DFT results

compound, space group, functional, result
LaRhTe, F-43m, r2SCAN+rVV10, modulus of rigidity 35 GPa; Young's modulus of elasticity 94 GPa
LiPO2F2, Pnma, PBE0, calculated E_gap 8.52 eV